Computed values

K2Al2As2O7 (R-3m) was studied in r2SCAN+rVV10, where its energy of formation equals -2.33 eV/atom. Ag2BiTeI3 (Cm) was studied in r2SCAN+D4, where its energy of formation equals -0.31 eV/atom. Within r2SCAN, CaNi(CN)2 (R-3m) is found to have an energy of formation of -0.27 eV/atom. BaCu2S2 (P-3m1) was studied in r2SCAN+rVV10, where its energy of formation equals -1.05 eV/atom. Within r2SCAN, La2RuSn2 (C2/m) is found to have an energy of formation of -0.67 eV/atom. Mg3CoO4 (Pm-3m) was studied in r2SCAN, where its energy of formation equals -2.50 eV/atom. ZrRh6Si4 (P-6m2) was studied in r2SCAN, where its energy of formation equals -0.97 eV/atom. Within r2SCAN, NaFe4As2 (P42/mnm) is found to have an energy of formation of -0.12 eV/atom. calcium hexafluoroplatinate(IV) (R-3) was studied in r2SCAN, where its energy of formation equals -2.59 eV/atom. Within r2SCAN+U, Ag3Ti2F14 (C2/m) is found to have an energy of formation of -2.49 eV/atom. mercuric cyanamide (P21/c) was studied in r2SCAN+D4, where its energy of formation equals 0.42 eV/atom. In the lab, HgCN2 (phase not stated) shows a formation enthalpy of 276 kJ/mol, or 0.715 eV/atom (298 K). Within r2SCAN, YNiB2 (Pnma) is found to have an energy of formation of -0.49 eV/atom. Within r2SCAN, VMoB4 (R-3m) is found to have an energy of formation of -0.61 eV/atom. Within r2SCAN+D4, WAsOF7 (P21/m) is found to have an energy of formation of -2.58 eV/atom. Within r2SCAN+rVV10, AgSbP2Se6 (P-31c) is found to have an energy of formation of -0.18 eV/atom. AlCrO3 (R32) was studied in r2SCAN+rVV10, where its energy of formation equals -2.90 eV/atom. Rb4PdBr2 (P4/mmm) was studied in r2SCAN+rVV10, where its energy of formation equals -0.89 eV/atom. PaOF3 (P2/m) was studied in r2SCAN+rVV10, where its energy of formation equals -3.94 eV/atom. Within r2SCANh, BaAlSiH (P3m1) is found to have an energy of formation of -0.56 eV/atom. divanadium pentoxide (I213) was studied in PBE, where its energy of formation equals -2.31 eV/atom. Experimentally, V2O5 (Pmmn) has a formation enthalpy of -373 kcal/mol (298 K). thallium cadmium trifluoride (Amm2) was studied in r2SCAN, where its energy of formation equals -2.25 eV/atom. Within r2SCAN+rVV10, La2TiN2S2 (Fmm2) is found to have an energy of formation of -2.20 eV/atom. Within r2SCAN, LaPtGe (I41md) is found to have an energy of formation of -1.21 eV/atom. MnCr2O6 (P21) was studied in r2SCAN+U, where its energy of formation equals -1.97 eV/atom.